First-principles data

According to HSE06, of the electrons alone, at long wavelengths, LiGeBO3 in No. 173 has a birefringence of 0.145 and a RI of 1.632.